Computed values

amorphous InGaZnO4 generated with a cooling rate of 3 K/ps, O atom (bonded to 1 In, 1 Ga and 1 Zn; 2.47 Å from the defect) at an O vacancy holding one H (charge -1; as H on metal; the missing O was bonded to 1 In, 1 Ga and 2 Zn; nearest metals Ga at 1.7 Å, Zn at 1.9 Å, In at 2.4 Å, Zn at 2.5 Å and Ga at 3.5 Å) by HSE06 on r2SCAN geometries (remark: such values missed their lab check; a learned potential made the glass; it may ionize in a larger cell; metals trap two of the electrons, and in HSE06 such forms are almost never as stable as charge +1) => ¹⁷O quadrupolar coupling constant C_Q 5.82 MHz